Calculated properties

Crystal & Space group & System & Theory & Remark & Result \\
\hline
Zn₂Cd₅Se₃Te₄ & P1 & - & HISS & - & computed width of the largest electronic gap close to E_F 1.816 eV; computed E_LUMO − E_HOMO 1.816 eV \\
Al₂GaNi₄Y(101̄0) & R3̄m & 5.8 Å thick & r²SCAN & - & workfunction 4.02 eV \\
NbC & P-6m2 & - & MS2 & - & average DOS within approximately ±0.4 eV of the Fermi level 0.757 states/eV per atom \\
Mn₄NbZr & P3̄m1 & - & r²SCAN & doubtful & magnetization M 0.71 Bohr magnetons per atom \\